First-principles data

formula & system & theory & remark & initial-state In 1s core-level binding energy shift relative to the In average in the defect-free film [eV] & initial-state contribution to the In 1s binding energy shift, referenced to the same atom with no defect present [eV] \\
\hline
amorphous In-Ga-Zn-O (In:Ga:Zn = 2:1:1) & In atom (neighbours O at 2.09, 2.10, 2.16, 2.18 and 2.25 Å; nearest metal In at 3.09 Å; 2.19 Å from the defect) at an O vacancy (charge +2; the missing O was bonded to 2 In and 1 Ga; nearest metals In at 2.2 Å, Ga at 2.9 Å, Zn at 3.2 Å, In at 3.4 Å and Ga at 3.8 Å) & r2SCAN meta-GGA & not checked against measurements; a learned potential made the glass; without the cell's charged background, about 0.2 eV higher per unit of positive charge; with the core hole its sign may differ & 0.55 & 0.45 \\
amorphous InGaZnO₄ quenched at 270 K/ps & In atom (bonded to 6 O; 2.83 Å from the defect) at interstitial H (charge +1; as a hydroxyl; nearest metals Zn at 2.4 Å, In at 2.6 Å, Ga at 2.6 Å, In at 2.8 Å and In at 2.9 Å) & r2SCAN meta-GGA & not checked against measurements; a learned potential made the glass; without the cell's charged background, about 0.2 eV higher per unit of positive charge; with the core hole its sign may differ & -0.18 & 0.18 \\
amorphous In-Ga-Zn-O (In:Ga:Zn = 10:1:1) & In atom (bonded to 6 O; to 5 O without the defect; 3.74 Å from the defect) at an O vacancy (charge +2; the missing O was bonded to 4 In; nearest metals In at 2.1 Å, In at 2.3 Å, In at 2.7 Å, In at 2.9 Å and In at 3.2 Å) & r2SCAN meta-GGA & not checked against measurements; a learned potential made the glass; without the cell's charged background, about 0.2 eV higher per unit of positive charge; with the core hole its sign may differ & 0.01 & -0.30 \\
amorphous In-Ga-Zn oxide (In:Ga:Zn = 1:1:4) & In atom (bonded to 6 O; 3.76 Å from the defect) at an O vacancy holding one H (charge -1; as H on metal; the missing O was bonded to 1 In and 3 Zn; nearest metals Zn at 1.6 Å, Zn at 1.8 Å, In at 2.0 Å, Zn at 2.1 Å and Zn at 3.5 Å) & r2SCAN meta-GGA & not checked against measurements; a learned potential made the glass; it may ionize in a larger cell; metals trap two of the electrons, and in HSE06 such forms are almost never as stable as charge +1; without the cell's charged background, about 0.2 eV higher per unit of positive charge; with the core hole its sign may differ & 0.30 & -0.01 \\